We ran DD-r2SCAN on substitutional technetium on the indium site in c-diindium trioxide (on the In site with 6 O neighbours at a mean 2.18 Å, net spin 2 μB at charge +2 and 3 μB at charge +1, in a metastable form at charge +2) and found that its mass-weighted lattice relaxation ΔQ between the +2 and +1 charge states is 1.68 amu^½ Å and its max. atomic displacement, +2/+1 is 0.14 Å. We ran r2SCAN+rVV10 on a surface N atom (bonded to 5 Ti, and to B of the adsorbate; 0.1 Å below the adsorbate-free surface's top heavy atom) beside the adsorbed product of the step BH3 → BH2* + H* on clean (100)-oriented TiN surface (coverage 0.86 per nm²) (remark: the product may have lower forms) and found that its smallest bond length d(N–Ti) is 2.04 Å, its longest N–Ti bond length is 2.21 Å and its N–B(ads) bond length is 1.45 Å. When the fluorine–manganese complex (F_N–Mn_Ga) in α-gallium mononitride (charge -1, spin 5/2, about C1 symmetry, nucleus: Ga with 4 N at 1.91 to 1.96 Å, 3.19 Å from the atom with the most spin) is calculated with HSE06 (remark: the isotropic part lacks core polarization), the gallium-69 hyperfine parameter along the principal axis of weakest coupling is 8.49 MHz, the intermediate-magnitude principal value of the ⁶⁹Ga hyperfine tensor is 9.19 MHz and the ⁶⁹Ga A-tensor eigenvalue of largest magnitude is 10.9 MHz. We ran ωB97M-V/SMD//B3LYP-D4 with no outer waters on the [Co(H2PO4)2(H2O)4]⁺ cation in water (octahedral, singlet, ligand bound by 2 phosphoryl O, protonated at phosphoryl O ×4; ligand, in any protonation state: phosphate) and found that its highest occupied orbital eigenvalue ε_H is -11.141 eV, its lowest virtual orbital energy ε_L (possibly a diffuse state) is -0.919 eV, its gas-to-solution transfer energy (continuum solvent model) is -424.2 kJ/mol and its μ (center-of-mass origin) is 20.60 D. We ran r²SCAN on an O atom (bonded to 4 In; 3.92 Å from the defect) at interstitial H (charge +1; as a hydroxyl; nearest metals In at 2.5 Å, In at 2.6 Å, In at 2.8 Å, Ga at 2.8 Å and In at 3.1 Å) in amorphous oxide of In and Ga in the atomic ratio 2:1 (remark: such values missed their lab check; a learned potential made the glass) and found that its ¹⁷O quadrupole coupling constant (C_Q) is 2.22 MHz and its quadrupole asymmetry parameter η is 0.58. When the germanium–oxygen complex (Ge_Zr–O_i) in monoclinic zirconium(IV) oxide (charge +1, spin 1/2, about C1 symmetry, nucleus: O with 1 O at 1.32 Å and 2 Zr at 2.21 to 2.84 Å, part of the defect and with the most spin) is calculated with r2SCAN on HSE06 geometries, the Voronoi spin population of the atom is 0.430 electrons. We ran rev-vdW-DF2 on nitrogen adatom on Al-terminated Al3Ti(110) bearing 10.7 preadsorbed nitrogen atoms per square nanometre (1.4 nm² cell) (remark: this method missed its lab check on clean surfaces; the surface itself rearranges) and found that its ΔE_form (ref. NH3(g) and H2(g)) is -1.46 eV and its change in adsorption energy relative to the clean surface (positive = weaker binding) is -0.95 eV. When a surface Ta atom (bonded to H and 10 Ta, and to 2 C of the adsorbate; 0.1 Å above the adsorbate-free surface's top heavy atom) beside reacted ZnEt2 (split into C2H5Zn (on Ta) and C2H5 (on Ta)) on clean Ta(110) surface (coverage 0.81 per nm²) is calculated with r2SCAN+rVV10 (remark: other products may be lower), the tantalum–hydrogen bond length is 2.10 Å, the minimum Ta–Ta bond length is 2.86 Å, the longest Ta–Ta bond length is 3.32 Å, the shortest Ta(surface)–C(adsorbate) bond length is 2.33 Å and the distance from Ta to its farthest bonded C neighbour in the adsorbate is 2.58 Å. We ran r2SCAN on HSE06 geometries on Ga on Si's site next to interstitial Cr in diamond cubic Si (space group Fd-3m) (charge 0, spin 5/2, about C3v symmetry, nucleus: Si with 4 Si at 2.36 Å, 4.53 Å from the atom with the most spin, mean of 3 alike) (remark: the isotropic part lacks core polarization) and found that its A_iso(²⁹Si) is -3.62 MHz and its anisotropic ²⁹Si hyperfine constant b (A∥ = a + 2b) is -0.16 MHz. We ran HSE06 on W on Al's site in Al8SbAs7 (space group F-43m) (an ordered alloy, on the 16e site with 3 As + 1 Sb neighbours at a mean 2.49 Å) (remark: spin-orbit coupling matters here, and is left out; less sure for a partly filled d or f shell) and found that its (+/0) defect level above the top of the valence band is 1.17 eV and its (+/0) defect level below the bottom of the conduction band is 0.50 eV. When a surface Si atom (bonded to 2 Si and Ge, and to O of the adsorbate; 3.4 Å below the adsorbate-free surface's top heavy atom) beside reacted O2 (split into 2 × O (on Si)) on Si0.5Ge0.5(100)-(2×1), with one Cl on each dimer atom (coverage 0.82 per nm²) is calculated with r2SCAN+rVV10 (remark: one random arrangement of the alloy; other products may be lower), the minimum Si–Si bond length is 2.36 Å, the longest Si–Si bond length is 2.37 Å, the silicon–germanium bond length is 2.36 Å and the Si–O(ads) bond length is 1.64 Å. When an ordered monolayer of the alcohol C10H5F17O (R-OH → RO* + H*, R = 1H,1H,2H,2H-perfluorodecyl, H* on a surface anion) on clean rutile SnO2 (110) surface (1.86 molecules per nm², 2 per cell) is calculated with BEEF-vdW on rev-vdW-DF2 geometries (remark: this kind of calculation missed its lab check; sensitive to the slab's thickness; such changes were mostly too negative), the change in work function after coating, taken as the vacuum-level step with band bending neglected is -0.93 eV. When HMe-amd adsorbed on Al-terminated Ni2Al3(10-11) (HMe-amd: N,N'-dimethylacetamidine) is calculated with optB88-vdW//rev-vdW-DF2 (remark: the same calculation in rev-vdW-DF2 missed its lab check), the E_ads (negative if bound) is -2.69 eV and the formation energy E_f with respect to gaseous CH4, NH3 and H2 is 1.80 eV. When Si–Si bond rupture in aqueous medium with OH⁻ as the etching species (silicon represented by the cluster SiH2(SiH3)–SiH3) (no further explicit waters, etchant at 1 mol/L, associative path) is calculated with ωB97M-V/C-PCM//B3LYP-D4 (remark: this method missed its lab check; no saddle was found, so a constrained structure stands in for it; with so few waters the separated reactants lie too high, so the etchant seems too reactive), the Gibbs free energy of TS2 (Si–Si bond cleavage) relative to the separated reactants at 25 °C is -37.6 kJ/mol. We ran PBE0-D3(BJ)/SMD//B3LYP-D4 on the aqueous reaction Si(NH2)(NHSiH3)3 + H3PO4 → NH3 + Si(NHSiH3)3(OP(O)(OH)2) (undissociated molecules at 1 mol/L in pure water, no explicit solvent) (remark: checked against only a few measurements) and found that its reaction free energy at 25 °C is -50.1 kJ/mol. When Mg on B's site next to interstitial H in h-BN (space group P63/mmc) (at the measured lattice, charge -1, spin 1/2, about Cs symmetry, nucleus: N with 2 B at 1.39 to 1.40 Å and 1 Mg at 1.95 Å, 3.97 Å from the atom with the most spin, mean of 2 alike) is calculated with PBEsol on HSE06 geometries (remark: this charge is never the stable one), the ¹⁴N isotropic hyperfine coupling constant is 0.88 MHz, the dipolar hyperfine coupling T of ¹⁴N (A∥ = A_iso + 2T) is 0.17 MHz, the C_Q(¹⁴N) is -2.73 MHz and the Voronoi spin population of the atom is 0.002 electrons. We ran B3LYP-D4/C-PCM on the aqueous cleavage of the Si-H bond of Si-H on the dimer of a nine-atom cage cut from Si(100) and capped with H (a cluster model of silicon) by HF2⁻ with NH4⁺ (3 further explicit waters, etchant at 1 mol/L, its parts already together, associative path) (remark: this method missed its lab check) and found that its Gibbs free energy rise ΔG (25 °C, between the two barrier-defining points of ωB97M-V) is 135.0 kJ/mol. We ran RPBE on r2SCAN geometries on V migration by the vacancy mechanism in Ti2AlC (space group P63/mmc) (starting from V on Al's site and a vacancy of Al, whose lowest pair has V moved to Ti's site) (remark: the same calculation in r2SCAN missed its lab check; an upper bound; diffusion in real samples may be far faster) and found that its E_a for diffusion, equilibrium c_v, vs. bulk Al is 3.57 eV. When an O atom (bonded to 2 In and 1 Ga; to 2 In and 2 Ga without the defect; 3.36 Å from the defect) at an O vacancy holding two H (charge +2; as one H on metal and a hydroxyl; the missing O was bonded to 1 In, 1 Ga and 1 Zn; nearest metals Zn at 1.9 Å, Ga at 1.9 Å, In at 2.3 Å, Ga at 3.3 Å and In at 3.7 Å) in amorphous oxide with a metal composition of In:Ga:Zn = 3:2:1 is calculated with r²SCAN (remark: not checked against measurements; a learned potential made the glass; without the cell's charged background, about 0.2 eV higher per unit of positive charge; with the core hole its sign may differ), the initial-state O 1s core-level shift (CLS) from the mean O binding energy in the defect-free film is -0.13 eV and the O 1s binding energy shift in the initial-state approximation, relative to the same atom without the defect is 0.02 eV. We ran HSE06 on r2SCAN geometries on the As vacancy at the perfect screw dislocation in GaAs (space group F-43m) (Burgers vector 1/2⟨110⟩, line along ⟨110⟩, core structure: glide set, reconstructed with a double period, one defect per 16.0 Å of line) (remark: not checked against measurements) and found that its most stable charge state at the dislocation core with the Fermi level at mid-gap is -1 e, its equilibrium charge state q in the bulk for E_F = E_VBM + E_g/2 is 1 e, its ε(+1/-1) − E_VBM,bulk at the core is 0.53 eV, its ε(-1/-3) − E_VBM,bulk at the core is 1.13 eV, its bulk defect level (+3/+1) above E_v is 0.08 eV and its bulk defect level (+1/-1) above E_v is 0.80 eV. We ran ωB97M(2) with measured sublimation enthalpies on the reaction Ir(hfac)(CO)2(g) + 7/4 O2(g) → Ir(s) + CF3CHO(g) + 3/2 CF2O(g) + 3/2 CO2(g) + 2 CO(g) (hfac: hexafluoroacetylacetonate) (remark: the same calculation in ωB97M-V missed its lab check) and found that its reaction enthalpy at 298 K is -5.63 eV. We ran PBEsol on r2SCAN geometries on cadmium diffusion by exchange with a vacancy in tantalum(IV) carbide (space group Fm-3m, No. 225) (on C's site, paired with a vacancy of C) (remark: not checked against measurements) and found that its solute–vacancy binding enthalpy at 0 K (positive when the pair is bound) is 0.09 eV. We ran BEEF-vdW on rev-vdW-DF2 geometries on an ordered monolayer of the silanetriol C10H7F17O3Si (O-H* + R-Si(OH)3 → O-Si(OH)2R* + H2O, R = 1H,1H,2H,2H-perfluorodecyl) on fully OH-capped 4H-SiC(0001) surface, one OH per topmost Si (remark: this kind of calculation missed its lab check; on the hexagonally stacked one of this polytype's two terraces; the silanes aren't cross-linked; at one density or more, the reference surface relaxed to a lower form) and found that its SAM packing density with the lowest energy per adsorbate (2.44 vs 3.05 vs 3.49) is 2.44 molecules/nm². When an O vacancy with added H near the HfO2/Si(001) interface (2.7 Å into the amorphous HfO2 from interface 1, the upper (001) face of Si against HfO2) is calculated with HSE06 (remark: one site in one model; a nearby site is lower; a lower state of another sort isn't counted; a lower structure may be missing; not checked against measurements), the BE relative to gas-phase atomic H (E_F = (E_C + E_V)/2 of Si, positive = favorable binding) is 2.53 eV and the BE relative to gas-phase atomic H (E_C − E_F = 0 in Si, positive = favorable binding) is 3.10 eV. We ran HSE06 on interstitial oxygen near the interface between amorphous SiO2 and the underlying amorphous InGaZnO4 (4.7 Å into the amorphous InGaZnO4 from interface 1, bonded to 1 Ga + 1 In + 1 O at charge +2, bonded to 2 Ga + 2 In at charge -2) (remark: one site in one model; the defect moves or rebonds away from this site; its depth differs with its charge; this method missed its lab check; includes rebonding) and found that its 1D configuration coordinate offset ΔQ, charge states +2/0 is 20.7 amu^½ Å. We ran PBEsol ΔSCF on r2SCAN+rVV10 geometries on a surface Al atom (bonded to 5 O, and to O of the adsorbate; 0.3 Å below the adsorbate-free surface's top heavy atom; one of 2 alike) beside intact adsorbed acetylacetone (enol) on bare α-Al2O3 (1-102) substrate (coverage 0.82 per nm²) (remark: at best metastable, as a reacted form is lower) and found that its Al 2p3/2 chemical shift referenced to the substrate's own Al 2p3/2 line is 0.16 eV. When Hf on W's site in W (space group Im-3m) is calculated with RPBE on r2SCAN geometries (remark: not checked against measurements), the Hf defect formation energy (reference: elemental bulk Hf) is -0.10 eV. We ran PBEsol ΔSCF on r2SCAN+rVV10 geometries on a surface Ni atom (bonded to H and 9 Ni, and to N of the adsorbate; 0.2 Å above the adsorbate-free surface's top heavy atom) beside the adsorbed product of the step NH3 → NH2* + H* (NH3 dissociates at a bond to H) on clean Ni(111) surface (coverage 1.20 per nm²) (remark: the product may have lower forms; about the mean of a spin-split line) and found that its Ni 2p3/2 chemical shift referenced to the substrate's own Ni 2p3/2 line is 0.14 eV. When SiH2CH3 on the Si/Ti-terminated (0001) surface of Ti5Si3 is calculated with r2SCAN+rVV10//rev-vdW-DF2 (remark: the same calculation in rev-vdW-DF2 missed its lab check; run without spin, with rev-vdW-DF2's change with spin added; the program warned about an electronic state), the formation energy E_f with respect to gaseous CH4, SiH4 and H2 is -2.06 eV. When a Ga atom (neighbours O at 1.88, 1.89, 1.93 and 1.98 Å; H at 1.68 Å; nearest metal Ga at 2.78 Å; 1.68 Å from the defect) at interstitial H (charge -1; as H on metal; nearest metals Ga at 1.7 Å, Ga at 1.8 Å, Ga at 2.8 Å, Ga at 3.0 Å and Ga at 3.6 Å) in amorphous oxide of Ga and Zn in the atomic ratio 5:1 is calculated with HSE06 ΔSCF on r2SCAN geometries (remark: not checked against measurements; a learned potential made the glass; usually not the lowest form at this charge; includes a lasting rearrangement of the glass; without the cell's charged background, about 0.2 eV higher per unit of positive charge), the Ga 2p core-level binding energy shift relative to the Ga average in the defect-free film is -0.31 eV. We ran harmonic transition-state theory on r2SCAN+rVV10//rev-vdW-DF2 on the reaction CH3CH2I* → CH2CH2I* + H* on Ru(0001) precovered with 2.9 CH2CHCH2 per nm² (1.02 nm² cell) (remark: the same calculation in rev-vdW-DF2 missed its lab check on clean surfaces' barriers) and found that its base-10 logarithm of the forward reaction rate constant in s⁻¹ at 200 °C is 4.2, its base-10 logarithm of the forward reaction rate constant in s⁻¹ at 300 °C is 5.6 and its base-10 logarithm of the forward reaction rate constant in s⁻¹ at 400 °C is 6.6. We ran r2SCAN+rVV10 on MoO2Cl2 adsorbed on AlN(10-10), with one NH2 on each top Al and one H on each top N (coverage 1.08 per nm², intact) and found that its surface deformation energy is 1.10 eV, its deformation energy of the adsorbate is 1.52 eV, its interaction energy between the deformed adsorbate and the deformed surface is -4.25 eV, its nonlocal dispersion contribution to the adsorption energy is -0.43 eV, its adsorption-induced change in zero-point energy is 0.02 eV and its maximum harmonic frequency of the adsorbate is 998 cm-1.